First-principles data

crystal; symmetry; system; method; remark; result
Pd₂Si; Fm-3m; -; SevenNet-0 (machine-learned potential); -; lowest optical phonon at the zone centre (negative if imaginary) 168.0 cm⁻¹
FeHfSr₂O₆; Fm-3m; ε_biax = -1.6% in the (001) plane; r2SCAN; -; "density 7.101 g/cm³; mean distance to the nearest neighbour 2.052 Å; shortest distance from Fe to its first shell of neighbours 1.844 Å; longest distance from Fe to its first shell of neighbours 1.915 Å; strain normal to the (001) plane 1.229 %"
Mn₄ScNaAs₄; C2/m; ε_biax = -1% in the (010) plane; PBEsol; -; "density of states within about 0.2 eV of the Fermi level 0.583 states/eV per atom; spin polarisation near the Fermi level -27.20 %; largest spin moment on one atom 1.892 μB; energy relative to the unstrained cell 1.262 meV/atom; mean in-plane stress, positive in tension -1.377 GPa"
Nb2MoReS8; Pmm2; -; PBE+D3(BJ); -; formation energy -1.0 eV/atom
NiPt₂TiSi₄; Pm; -; LDA; -; density of states within about 0.2 eV of the Fermi level 0.585 states/eV per atom
HfGeSi2O8; Pm; -; HSE06@PBE; -; computed smallest direct gap 3.917 eV
PdLi₂H₂; I4/mmm; -; SevenNet-0 (machine-learned potential); -; formation energy -0.4 eV/atom
hcp Fe; P6₃/mmc; ε_biax = +1.5% in the (10-10) plane; PBE; doubtful; lowest optical phonon at the zone centre (negative if imaginary) 222.6 cm⁻¹